Simulation summary

crystal  symmetry  system  functional  remark  result
AgAl3Ge2Sc3  P31m, no. 157  neutral vacant Al site, 27 atoms per supercell  r2SCAN  -  near-Fermi-level density of states (DOS, window half-width ≈ 0.4 eV) 0.463 states/eV per atom
GaIn6N7  R-3, no. 148  neutral vacant In site, 28 atoms per supercell  r2SCAN  -  average displacement of first-nearest-neighbor atoms away from the defect site 0.191 Å; largest displacement magnitude among host-lattice atoms 0.254 Å
ZrIrPt2  P4/mmm  Hf substituting for Zr, 1 in 8  r2SCAN+SOC  -  near-Fermi-level density of states (DOS, window half-width ≈ 0.4 eV) 0.518 states/eV per atom
AuPdTi3Zr  I4/mmm, no. 139  -  HSE06  doubtful: it relaxed to a cell whose proportions differ from the given one's by over 8%  atomic volume 17.5 Å3/atom
Hf4S8Se2V  Cm, no. 8  two-dimensional structure, 1 monolayer  HSE06+D3(BJ)  -  computed E_gap 0.89 eV
MoNiP  Pnma  V substituting for Mo, 1 in 8  LDA  doubtful: it includes the strain energy of another functional's geometry  substitutional energy -0.71 eV
L10 VIr  P4/mmm  (101) surface, 13.1 Å film  PBEsol  -  near-Fermi-level density of states (DOS, window half-width ≈ 0.2 eV) 0.848 states/eV per atom
As2PSSc4  Imma, no. 74  -  HSE06  doubtful: it includes the strain energy of another functional's geometry  alloy formation enthalpy from the Cmmm parent compounds Sc4As3S and Sc4P3S 7.906 meV per atom
TaMo2CN2  P-6m2  neutral N vacancy, 24-atom cell  PBEsol  -  near-Fermi-level density of states (DOS, window half-width ≈ 0.4 eV) 0.355 states/eV per atom
ordered ScTe0.5Se0.5  P63/mmc, no. 194  I-for-Te substitution, substitution level 1/8  OFR2  -  near-Fermi-level density of states (DOS, window half-width ≈ 0.4 eV) 0.518 states/eV per atom
S4Se3Zn7  R3, no. 146  P-for-Se substitution, substitution level 1/6  HSE06  -  substitutional energy 2.80 eV
HfLa2O5  Cmcm, no. 63  Zr-for-La substitution, substitution level 1/8  HISS  -  computed width of the largest electronic gap close to E_F 4.665 eV; computed highest occupied to lowest unoccupied eigenvalue gap 0.855 eV; M_tot per cell 1 μB; largest atomic spin magnetic moment 0.031 μB
CaCoIrSi2  I-4m2, no. 119  -  r2SCAN  -  cell parameter a 3.979 Å; c-axis length 9.985 Å
Al2FeIr2PdTi2  P-4m2, no. 115  neutral Ti-on-Ir antisite (14-fold site), 32 atoms per supercell  PBEsol  -  near-Fermi-level density of states (DOS, window half-width ≈ 0.4 eV) 0.568 states/eV per atom; DOS spin polarization near E_F 11.68 %; M_tot per cell 3.964 μB; largest atomic spin magnetic moment 1.241 μB
MoVS3Se  Pmm2  neutral Mo-on-V antisite (next to 2 S and 4 Se), 24-atom cell  r2SCAN+D3(BJ)  -  near-Fermi-level density of states (DOS, window half-width ≈ 0.4 eV) 0.439 states/eV per atom
Ni5V  C2/m, no. 12  (110) surface, slab thickness = 12.5 Å  HISS  doubtful: it includes the strain energy of another functional's geometry  surface energy σ 2.66 J/m²